DFT results

At the r²SCAN level, MgTa2O6 (space group Pbcn) shows an electron effective mass me* along the c direction of 1.3 m_0, a me* along b of 2.4 m_0 and a me* along a of 18 m_0.

At the r²SCAN level, PdFeZr₄ (space group P4/mcc) (remark: elastically unstable) shows a density of 7.46 g/cc.